S substituting for Cu at the (112)[1-10] symmetric tilt grain boundary in θ-CuAl2, substituting for Cu 1.5 Å from the boundary plane, one solute atom per 0.83 nm² by r²SCAN (remark: not checked against measurements; the solute relaxes over 1 Å off that site) => bulk-to-segregation-site energy difference for the solute, substitutional in bulk CuAl2 as reference (negative = exothermic segregation) -0.58 eV